DFT results

At the DD-RSH-CAM level, Cr replacing Ga in ordered Ga0.75Al0.25P [P-43m] (alloy with an ordered atomic arrangement) shows a shortest Cr–P separation, defect charge -2 of 2.42 Å and an off-center displacement of Cr (charge state -2) of 0.00 Å.